Simulation summary

clean Si(001)-(2×1) surface, reaction GeH4(g) → GeH3* + H* (dissociative adsorption; GeH3 goes to the Ge atom and H to the Si atom) at the two atoms of one dimer (bare Si and bare Ge), cell cross-section 2.36 nm² parallel to the surface by HSE06-D3(BJ)//r2SCAN+rVV10 (remark: r2SCAN+rVV10 missed its lab check on barriers) → ΔE‡ (from the adsorbed state) 0.53 eV, saddle-point energy relative to the separated reactants -0.12 eV, reverse barrier 2.04 eV, energetic span of the reaction path (largest rise from any state to a later one) 0.53 eV
low-cristobalite SiO$_{2}$(101) with 4.9 single silanol groups per square nanometre, reaction O-SiH2I* + H2O → O-SiH2(OH)* + HI (co-reactant's ligand exchange; following O-H* + SiH2I2 → O-SiH2I* + HI; the grafted Si is bonded to one O of the surface), cell cross-section 1.63 nm² parallel to the surface by ωB97M-V//r2SCAN+rVV10 (remark: r2SCAN+rVV10 missed its lab check on barriers; the saddle covers only part of the step) → ΔE‡ (from the adsorbed state) 0.61 eV, saddle-point energy relative to the separated reactants -0.06 eV, reverse activation energy from an intermediate 0.66 eV
2×1-reconstructed Si(001) with rebonded SB steps and no spectator adsorbates, reaction H* + H* → H2(g) (recombinative desorption) at two neighbouring rebonded atoms at a step's foot (Si-H and Si-H), cell cross-section 4.73 nm² parallel to the surface by r2SCAN+rVV10 (remark: this method missed its lab check on barriers; a structure isn't fully relaxed; no saddle was found; other bonds change too; the steps were kept buckled, though a level form with spins is lower in some methods) → E$_{a}$ 2.30 eV
TiN(111) with a full monolayer of O at the next-layer N lattice sites and 1/3 ML H bonded to O, reaction O-H* + HfCp2Cl2 → O-Hf(C5H5)Cl2* + CpH (HfCp2Cl2 = dichlorobis(cyclopentadienyl)hafnium), cell footprint 0.93 nm² by r2SCAN+rVV10 (remark: this method missed its lab check on barriers; a structure isn't fully relaxed; the path was followed in a higher electronic state) → barrier height measured from the adsorbed state 1.80 eV, E$_{TS}$ − E(separated reactants) 0.72 eV